First-principles data

At the r2SCAN+D3(BJ) level, trigonal Ca₃SrNb₂O₉ (No. 164) shows an electron effective mass of 0.74 electron masses.